Simulation summary

ZrMn4In8 (I4/mmm)
functional: DFT-PBE
largest atomic spin magnetic moment: 3.110 μ_B

Na2NiCl4 (I4_1/amd), (001) in-plane biaxial strain of +1.5%
functional: DFT-PBEsol
largest atomic spin magnetic moment: 1.431 μ_B
strain energy: 1.339 meV/atom
avg. in-plane stress (+ = tension): 0.581 GPa

O3-type sodium chromium disulfide (R-3m), (0001) in-plane biaxial strain of -3%
functional: DFT-PBEsol
largest atomic spin magnetic moment: 2.843 μ_B
strain energy: 15.76 meV/atom
avg. in-plane stress (+ = tension): -4.861 GPa
experiment: unstrained NaCrS2 (R-3m): ordered moment = 2.48 μB (for Cr, powder neutron diffraction)

CaMn2SbBi (P3m1)
functional: DFT-PBEsol
largest atomic spin magnetic moment: 3.773 μ_B

GdHf2SiC (Cmcm)
functional: PBE+U
largest atomic spin magnetic moment: 6.930 μ_B

Na2FeS2O8 (C2/c)
functional: DFT-r2SCAN
largest atomic spin magnetic moment: 3.690 μ_B

KNiP3O9 (R3), (11-20) in-plane biaxial strain of +0.75%
functional: DFT-PBE
largest atomic spin magnetic moment: 1.656 μ_B
strain energy: 0.207 meV/atom
avg. in-plane stress (+ = tension): 0.605 GPa

Rb2FeV2O7 (P-42_1m)
functional: PBE+U
largest atomic spin magnetic moment: 3.710 μ_B